At the r2SCAN+rVV10 level, a free-standing (101) film of 7 cation layers cut from non-polar orthorhombic (Pbcn) HfO2 (indexed on a 4.9 × 5.7 × 5.2 Å cell, bare) (remark: not checked against measurements) shows a surface stress along the cell's 5.71 Å edge (positive if tensile) of 2.20 N/m, a surface stress perpendicular to the cell's 5.71 Å edge (positive if tensile) of 5.45 N/m and a magnitude of the shear surface stress along the cell's 5.71 Å edge of 0.48 N/m.